hybrid DFT (HSE06) predicts that Au2 Hf1 Sc1 in Fm-3m, #225 has a density of states within about 0.2 eV of the Fermi energy of 0.628 states/eV per atom and a ⟨vF⟩ of 5.260 10⁵ m/s. rVV10 predicts that Mo1 S2 in P-6m2, #187 has a frequency of the lowest Γ-point optical mode (negative values denote imaginary frequencies) of 264.7 cm^-1.